Simulation summary

InAl$_{5}$Ag$_{6}$O$_{12}$ (space group P-31m)
functional: MACE-MPA-0 (machine-learned potential)
heat of formation: -1.92 eV atom⁻¹